DFT results

Task: estimate the DFT (PBEsol) result for Ag4Ti (space group I4/m).
Answer: Voigt–Reuss–Hill shear modulus 47.60 GPa, aggregate Young's modulus Y (VRH) 127.4 GPa, elastic stiffness c11 176.1 GPa, elastic stiffness c12 95.63 GPa, elastic stiffness c13 119.4 GPa and elastic stiffness c33 158.5 GPa

Q: What does SevenNet-l3i5 (machine-learned potential) give for AuNb (space group Cmme) (remark: doubtful: it relaxed to a cell whose proportions differ from the given one's by over 8%)?
A: The Voigt–Reuss–Hill shear modulus is 16.21 GPa, the aggregate Young's modulus Y (VRH) is 47.17 GPa, the Hill-averaged Poisson ratio is 0.455, the isotropic aggregate V_P is 3.836 km s⁻¹, the S-wave velocity of the polycrystalline material is 1.103 km s⁻¹ and the θ_D from the mean sound velocity is 142.7 K.

Q: What does MACE-MPA-0 (machine-learned potential) give for GaAg2BO4 (space group I-4)?
A: The Voigt–Reuss–Hill shear modulus is 31.49 GPa, the aggregate Young's modulus Y (VRH) is 87.15 GPa, the elastic stiffness c11 is 179.8 GPa, the elastic stiffness c12 is 108.2 GPa, the elastic stiffness c13 is 106.0 GPa and the elastic stiffness c33 is 139.1 GPa.

Task: estimate the DFT (PBEsol) result for TlAuTi (space group F-43m).
Answer: Voigt–Reuss–Hill shear modulus 35.61 GPa, aggregate Young's modulus Y (VRH) 96.68 GPa, elastic stiffness c11 146.5 GPa, elastic stiffness c12 96.34 GPa, elastic stiffness c44 45.06 GPa and Hill-averaged Poisson ratio 0.357